Simulation summary

Formula; Theory; Remark; Defect formation energy at the boundary minus that of the same defect in bulk NiAl [eV]
diffusion of the interstitial H along the Σ5 (310)[001] symmetric tilt grain boundary in CsCl-type NiAl; RPBE; not checked against measurements; -0.69